Calculated properties

the reactant complex of the gas-phase ligand exchange PtH3F3 + AlH3 → PtH4F2 + AlH2F, triplet; ωB97X-D3(BJ); scissile Pt–F bond distance: 2.29 Å; MBO of the Pt–F bond that breaks in the reaction: 0.14; scissile Al–H bond distance: 1.80 Å; MBO of the Al–H bond that breaks in the reaction: 0.51; Pt–H separation for the bond created by the reaction: 4.31 Å; MBO of the Pt–H bond that forms in the reaction: 0.00